Formula & Symmetry & Theory & Bulk modulus K [GPa] \\
\hline
SrZnF6 & P-1 & r²SCAN & 35 \\
Zr2Mn3Ni & R-3m & r²SCAN & 109 \\
Sc4IrPd2 & R-3m & r²SCAN & 104 \\
rhombohedral Sc$_2$AsSe & R3m, No. 160 & r²SCAN & 86 \\
hexagonal Nd$_2$Mn$_3$Cu$_9$P$_7$ (neodymium manganese copper phosphide) & P$\bar{6}$, No. 174 & r²SCAN & 116 \\
La2ScIr4Ga3 & P-4m2 & r²SCAN & 132 \\
Sc4AgAl3 & Pmmm & r²SCAN & 83 \\
rhombohedral BiFe(BO$_3$)$_2$ & R$\bar{3}$, No. 148 & r2SCAN+U & 159 \\
CuMg30AlO32 & P4/mmm & r²SCAN & 168 \\
tetragonal VMnAs (vanadium manganese arsenide) & P4/nmm, No. 129 & r²SCAN & 112 \\
orthorhombic ZnRhF$_7$ (zinc rhodium fluoride) & Imma, No. 74 & r²SCAN & 20 \\
Ag2SnAsTe4 & P2/m & r2SCAN+rVV10 & 62 \\
monoclinic CuInHfSe$_3$ (copper indium hafnium selenide) & P2$_1$/m, No. 11 & r²SCAN & 37 \\
cubic Cs$_2$GeCl$_6$ & Fm$\bar{3}$m, No. 225 & r2SCAN+rVV10 & 16 \\
hexagonal Ca$_3$Be$_6$(B$_3$O$_{10}$)(BO$_3$)$_2$F & P6$_3$/m, No. 176 & r²SCAN & 154 \\
Zr2InGa2 & P4/mbm & r²SCAN & 115 \\